{"formula": "Mg2SeTe", "sg": "Pmn2_1", "xc": "SevenNet-0 (machine-learned potential)", "bulk elastic modulus [GPa]": 38}
{"formula": "As2In5P3", "sg": "I-4m2", "xc": "DFT (PBE)", "ΔE_f [eV per atom]": -0.23}